| compound | symmetry | system | theory | remark | result |
|---|---|---|---|---|---|
| bare Ru(0001) | - | reaction Hf(NEtMe)4 → C12H31HfN4* + H* (by C-H scission; Hf(NEtMe)4 = tetrakis(ethylmethylamido)hafnium) at a full inhibitor layer of bis(dimethylamino)dimethylsilane (bound by SiMe2(NMe2)2 → SiC6H17N2* + ½ H2; 1.9 per nm²), less one molecule per cell,, 1.57 nm² cell, gas at 10 Pa | transition-state theory on rev-vdW-DF2//r2SCAN+rVV10 | not checked against measurements; with estimated vibrations | Arrhenius activation energy of the reaction from the adsorbed state (250 °C) 0.62 eV; log10 of the rate constant of the reaction from the adsorbed state in s⁻¹ (250 °C) 3.7; log10 of the reverse rate constant in s⁻¹ (250 °C) 5.9; log10 of the reaction probability per collision (250 °C) -6.4 |
| amorphous InGaZnO4 | - | O atom (of a hydroxyl; neighbours Ga at 1.98 Å (which has 5 O), In at 2.21 Å (5 O), In at 2.54 Å (6 O); H at 0.975 Å; 0.98 Å from the defect) at interstitial H (charge +1; as a hydroxyl; nearest metals Ga at 2.5 Å, In at 2.7 Å, In at 2.8 Å, Ga at 3.1 Å and In at 3.1 Å), 1 eV broadening, energy scale calibrated to ZnO's measured peak | r2SCAN with a full core hole | such values missed their lab check; a learned potential made the glass | onset of the O K-edge absorption (where the cross-section reaches 0.25 Mb) 533.98 eV; centroid of the O K-edge absorption (over 528 to 548 eV) 538.98 eV; peak energy of the O K-edge absorption (1st of 2 peaks) 536.2 eV; peak energy of the O K-edge absorption (2nd of 2 peaks) 543.5 eV |
| hydroxylated monoclinic HfO2(-111) surface (2.3 terminal OH/nm², 2.3 bridging OH/nm²) | - | C atom (in C5H13O2Si; bonded to 3 H and C) of the adsorbed product of the step O-H* + Si(nPr)(OMe)3 → O-Si(nPr)(OMe)2* + MeOH, at a coverage of 0.76/nm² | r2SCAN+rVV10 | the product may have lower forms | bond length C-H 1.09 Å; bond length C-C 1.52 Å; height above the adsorbate-free surface's top heavy atom 4.3 Å |
| α-cristobalite SiO2(101) with single silanols (one OH per surface Si) at 4.9 per nm² | - | reaction O-SiMe2(NMe2)* + NH2 → O-SiMe(NMe2)(CH2)* + NH3 (hydrogen abstraction by a radical; following O-H* + SiMe2(NMe2)2 → O-SiMe2(NMe2)* + HNMe2; the grafted Si is bonded to one O of the surface), 1.63 nm² slab cell | RPBE//r2SCAN+rVV10 | not checked against measurements; depends on whether the radical takes a hydrogen bond | activation barrier (from the adsorbed state) 0.29 eV; transition-state energy (relative to the separated reactants) 0.26 eV; reverse barrier (from the adsorbed products) 0.56 eV |
| diamond cubic Si | Fd-3m | B on Si's site next to interstitial H, charge 0, atom: B with 1 H at 1.34 Å and 3 Si at 2.07 Å, part of the defect | r2SCAN ΔSCF | such values missed their lab check, which had only other elements; one k-point can split like atoms by about 0.3 eV | core-level B 1s binding-energy shift (relative to B on Si's site at charge -1) 0.97 eV; initial-state part of the B 1s shift (relative to B on Si's site at charge -1) 0.92 eV; final-state (screening) part of the B 1s shift (relative to B on Si's site at charge -1) 0.05 eV |
| O-site N dopant in amorphous InGaZnO (In/Ga/Zn = 4/1/1) | - | charge -1, as a nitride ion, with N bonded to Ga at 1.93 Å, Zn at 2.00 Å, In at 2.07 Å, In at 2.14 Å | r2SCAN | a learned potential made the glass | highest harmonic wavenumber of the defect's atoms, with the host held 707 cm-1; Bader charge of that N -1.55 e |
| CHC adsorbed on Mo(110) precovered with 6.2 O per nm² | - | 1.12 nm² cell | rev-vdW-DF2 | - | shortest bond from adsorbate C to surface Mo 1.97 Å; C-C bond length within the adsorbate 1.39 Å; C-H bond length within the adsorbate 1.10 Å |